formula & system & functional & remark & result \\
\hline
Al in place of one Ir atom 3.5 Å below the Si-terminated IrSi(011) surface & axes b < a < c & rev-vdW-DF2 & this method missed its lab check on pure metals; a whole plane shifted sideways, so it may depend on the slab's size & E_sub (Al replacing Ir, solid Al and Ir as references) 0.28 eV \\
substitutional Ir on the Ta site in amorphous TaB₂ & mean over sites & DFT-r2SCAN & not checked against measurements; a learned potential made the glass & substitutional formation energy referenced to bulk Ir and bulk Ta 1.62 eV \\
one F atom filling a single Si vacancy 3.4 Å beneath the Si/Ti-terminated (210) facet of TiSi & axes b < c < a & BEEF-vdW on rescaled rev-vdW-DF2 geometries & the same calculation in rev-vdW-DF2 missed its lab check on pure metals & energy to replace one silicon atom with fluorine, referred to gaseous HF less half a molecule of H₂ and to solid silicon 1.37 eV; solute segregation energy (zero at the corresponding site 5.0 Å deep, negative where this site is more stable) -0.18 eV \\
Cu(100) with one Cu atom 3.6 Å below the surface replaced by Mg & - & BEEF-vdW on rescaled rev-vdW-DF2 geometries & the same calculation in rev-vdW-DF2 missed its lab check on pure metals & E_sub (Mg replacing Cu, solid Mg and Cu as references) -0.19 eV; solute segregation energy (zero at the corresponding site 5.4 Å deep, negative where this site is more stable) -0.02 eV \\
N in place of one Si atom in the top plane of the Si-terminated NbSi2(10-12) surface & N relaxes off the site & BEEF-vdW on rescaled rev-vdW-DF2 geometries & the same calculation in rev-vdW-DF2 missed its lab check on pure metals & ΔE_sub (N from NH₃(g) − 3/2 H₂(g), Si to Si(s)) 1.06 eV; solute segregation energy (zero at the corresponding site 4.1 Å deep, negative where this site is more stable) -2.22 eV \\
Mo_W defect 5.1 Å beneath the Si-terminated surface of tetragonal WSi₂(112) & - & r2SCAN+rVV10 on rescaled rev-vdW-DF2 geometries & the same calculation in rev-vdW-DF2 missed its lab check on pure metals & E_sub (Mo replacing W, solid Mo and W as references) -0.52 eV \\
one gallium atom incorporated on the molybdenum sublattice of Mo₃Si at 2.4 Å below the silicon-terminated (110) face & - & rev-vdW-DF2 & this method missed its lab check on pure metals & ΔE_sub (Ga from GaH₃(g) − 3/2 H₂(g), Mo to Mo(s)) -0.12 eV; solute segregation energy (zero at the corresponding site 4.1 Å deep, negative where this site is more stable) -0.12 eV \\
Ti(0001) with one Ti atom 2.2 Å below the surface replaced by B & - & BEEF-vdW on rescaled rev-vdW-DF2 geometries & the same calculation in rev-vdW-DF2 missed its lab check on pure metals; magnetic, but relaxed without spin & ΔE_sub (B from BH₃(g) − 3/2 H₂(g), Ti to Ti(s)) -0.65 eV; solute segregation energy (zero at the corresponding site 4.5 Å deep, negative where this site is more stable) -0.30 eV \\